First-principles data

According to r2SCAN meta-GGA, orthorhombic Nb13W3 [Amm2, orthorhombic] has a modulus of rigidity of 30 GPa and an elastic modulus of 85 GPa.
According to r2SCAN+rVV10, perovskite YGaO3 has a modulus of rigidity of 96 GPa and an elastic modulus of 250 GPa.
According to r2SCAN+rVV10, tetragonal Be2TeSe [I-42d, tetragonal] has a modulus of rigidity of 49 GPa and an elastic modulus of 120 GPa.
According to r2SCAN+rVV10, BaAu2SnS4 [C2221] has a modulus of rigidity of 15 GPa and an elastic modulus of 41 GPa.
At the r2SCAN meta-GGA level, monoclinic Mg3ZnO4 [Cm, monoclinic] shows a modulus of rigidity of 48 GPa and an elastic modulus of 128 GPa.
According to r2SCAN+U, monoclinic Sr7Mn4O15 [P2_1/c, monoclinic] has a modulus of rigidity of 67 GPa and an elastic modulus of 168 GPa.
According to r2SCAN+rVV10, hexagonal LiN2 [P6_3/mmc, hexagonal] has a modulus of rigidity of 39 GPa and an elastic modulus of 95 GPa.
According to r2SCAN meta-GGA, Zr2TiO6 [P21/c] has a modulus of rigidity of 61 GPa and an elastic modulus of 160 GPa.
According to r2SCAN+rVV10, LiTlCdSe3 [Cm] has a modulus of rigidity of 13 GPa and an elastic modulus of 35 GPa.
According to r2SCAN meta-GGA, Li2ZnSnSe4 [Pc] has a modulus of rigidity of 16 GPa and an elastic modulus of 42 GPa.
At the r2SCAN+rVV10 level, tetragonal AgCd2InSe4 [I-42m, tetragonal] shows a modulus of rigidity of 13 GPa and an elastic modulus of 37 GPa.
According to r2SCAN meta-GGA, monoclinic Zr2ON2 [C2/m, monoclinic] has a modulus of rigidity of 93 GPa and an elastic modulus of 245 GPa.